Simulation summary

formula & case & method & remark & ground-state IAO charge of Cl [e] \\
\hline
SiO2 on Si(001) (model 3) & added Cl atom (bonded to 1 Si at 2.07 Å; 0.4 Å into the amorphous SiO2 from the interface) at a Si dangling bond (backed by three Si, a centre of the Pb family) with added Cl (charge 0; 0.2 Å into the Si from the interface) in a stack & HSE06 & one small model of the interface & -0.27 \\